Calculated properties

1. rhombohedral Hg2Zn3SeTe4 (space group R3m, rhombohedral): PET-OMAD-S+D3(BJ) (machine-learned potential) second-order elastic constant C44 14.13 GPa, Poisson's ratio (Voigt–Reuss–Hill average) 0.356, polycrystalline longitudinal elastic wave velocity vl 3.266 km/s, vt (polycrystal) 1.545 km/s, θD^el 169.7 K
2. rhombohedral Pd3Se2 (space group R32, rhombohedral), at 7.5 GPa: MACE-MPA-0 (machine-learned potential) volume per atom 17.6 A^3/atom
3. cubic TaRu2Ti (space group Fm-3m, cubic): LDA calculated electronic band gap 0.00 eV
4. monoclinic Au3Co2NiO6 (space group C2/m, monoclinic): HSE06 (remark: not the ground state) formation energy from the elements -0.85 eV per atom
5. Ba2Rh2Zn (space group Immm): LDA N(E) within ~0.2 eV of EF 0.391 states/eV per atom
6. orthorhombic GeSiC (space group Imm2, orthorhombic), +3% uniaxial strain along [100]: r²SCAN volume per atom 14.5 A^3/atom
7. Mg4SnS4Te (space group R3m): revTPSS hole effective mass mh* harmonically averaged over directions 0.407 m_e
8. cubic Hf3TiN (space group Pm-3m, cubic): SevenNet-0 (machine-learned potential) volume per atom 18.1 A^3/atom
9. Be4ZrTi (space group Immm), -0.5% biaxial strain in the (001) plane: HSE06 (remark: without LO-TO splitting) top zone-centre optical mode 627 cm-1
10. AlB3N3Sb (space group R3m), on the lattice of AlB3N3As: MACE-MPA-0 (machine-learned potential) (remark: without LO-TO splitting) top zone-centre optical mode 1265 cm-1
11. orthorhombic InGaO3 (space group Cmc21, orthorhombic): rVV10 calculated lowest direct bandgap 1.233 eV; vs experiment: InGaO3 (β-Ga2O3 type, C2/m): band gap = 3.3 eV (approximate)
12. monoclinic Na2YScSeS3 (space group Pm, monoclinic): HSE06 bulk modulus 49 GPa